Simulation summary

CaAg2O4 in I4_1/a by WC -> formation energy from the elements -1.09 eV/atom
ZrV3Ru4 in Im-3m by SevenNet-0 (machine-learned potential) -> formation energy from the elements -0.25 eV/atom